Ge4SiSe6 (Cc), substitutional In on the Si site by a hydrogen-like model (on r²SCAN+rVV10's band mass) (remark: a hydrogen-like estimate) -> acceptor level above the VBM 0.03 eV, deepest defect energy level (above the VBM or below the CBM, whichever is closer) 0.03 eV
CdZnTe2 (I-42d), substitutional Ag on the Zn site by r²SCAN+rVV10, against HSE06's band edges -> acceptor level above the VBM 0.10 eV, deepest defect energy level (above the VBM or below the CBM, whichever is closer) 0.10 eV
GaAl7N8 (Cm), Sr on Ga's site by r²SCAN, against HSE06's band edges -> acceptor level above the VBM 1.72 eV, deepest defect energy level (above the VBM or below the CBM, whichever is closer) 1.72 eV, defect-related photoluminescence (PL) peak energy 2.77 eV, classical carrier capture barrier ΔEb 2.63 eV
Mg4CdSe5 (P3m1), Na on Cd's site by r²SCAN+rVV10, against HSE06's band edges -> acceptor level above the VBM 0.59 eV, deepest defect energy level (above the VBM or below the CBM, whichever is closer) 0.59 eV, defect-related photoluminescence (PL) peak energy 1.14 eV, classical carrier capture barrier ΔEb 0.36 eV
Cu2ZnSiTeSe3 (Cm), substitutional Pt on the Cu site by r²SCAN, against HSE06's band edges -> acceptor level above the VBM 0.82 eV, deepest defect energy level (above the VBM or below the CBM, whichever is closer) 0.52 eV
BiSb7Te12 (C2/m), substitutional Sn on the Sb site by a hydrogen-like model (on r²SCAN+rVV10's band mass) (remark: a hydrogen-like estimate) -> acceptor level above the VBM 0.00 eV, deepest defect energy level (above the VBM or below the CBM, whichever is closer) 0.00 eV
Ag2Ga2Te3S (C2), substitutional As on the S site by r²SCAN+rVV10, against HSE06's band edges -> acceptor level above the VBM 0.56 eV, deepest defect energy level (above the VBM or below the CBM, whichever is closer) 0.56 eV
pyrite-type GeN2, substitutional Al on the Ge site by a hydrogen-like model (on r²SCAN's band mass) (remark: a hydrogen-like estimate) -> acceptor level above the VBM 0.05 eV, deepest defect energy level (above the VBM or below the CBM, whichever is closer) 0.05 eV